Calculated properties

When Na2ZnCl2F2 (C2/m) is calculated with r2SCAN, the energy of formation is -2.30 eV per atom. When BaPd12Si6 (R-3m) is calculated with r2SCAN, the energy of formation is -0.69 eV per atom. We ran r²SCAN+rVV10 on La4ZnTe3 (Cmmm) and found that its energy of formation is -1.43 eV per atom. We ran r2SCAN on Sc6Fe2Ge (Immm) and found that its energy of formation is -0.23 eV per atom. When Na2C2 (Immm) is calculated with r2SCAN, the energy of formation is 0.11 eV per atom. Experiment gives Na2C2 (I41/acd) a formation enthalpy of 0.04451 eV/atom (298 K). We ran r²SCAN+rVV10 on FeZrTe2 (Pmna) and found that its energy of formation is -0.62 eV per atom. We ran r²SCAN+rVV10 on P4N4Br8 (P4_2/n) and found that its energy of formation is -0.41 eV per atom. When Ni2RuPt (P4/mmm) is calculated with r2SCAN, the energy of formation is 0.03 eV per atom. We ran r2SCAN on MgInRhO4 (P4_122) and found that its energy of formation is -1.82 eV per atom. We ran r²SCAN+rVV10 on FeAlSb6 (C2/m) and found that its energy of formation is 0.04 eV per atom. We ran r2SCAN on HoZnIn (P63/mmc) and found that its energy of formation is -0.53 eV per atom. We ran r2SCAN on Hf6Fe5Ir (Cmmm) and found that its energy of formation is -0.31 eV per atom. We ran r2SCAN on RbAlSi (P4/nmm) and found that its energy of formation is -0.12 eV per atom. We ran r2SCAN on LaPdSnGe (Cmcm) and found that its energy of formation is -0.85 eV per atom. When YSeS (P21/c) is calculated with r2SCAN, the energy of formation is -1.90 eV per atom. When Ca2Ni3O8 (C2/m) is calculated with r²SCAN+U, the energy of formation is -1.59 eV per atom. When LaAu4Al (Cmmm) is calculated with r2SCAN, the energy of formation is -0.65 eV per atom. We ran r²SCAN+rVV10 on RbPdNp2Se4 (Cmcm) and found that its energy of formation is -1.52 eV per atom. When CeNi2F8 (C2/m) is calculated with r²SCAN+U, the energy of formation is -2.85 eV per atom. We ran r2SCAN on Na2YNpO6 (P2_1/c) and found that its energy of formation is -2.81 eV per atom. We ran r2SCAN on TlCaZrF7 (Cmcm) and found that its energy of formation is -3.72 eV per atom. When LaCu2AlGe (P4/nmm) is calculated with r2SCAN, the energy of formation is -0.56 eV per atom. We ran r2SCAN on strontium tellurite (C2) and found that its energy of formation is -2.10 eV per atom. We ran r²SCAN+U on CaCo2O4 (Cmcm) and found that its energy of formation is -1.77 eV per atom.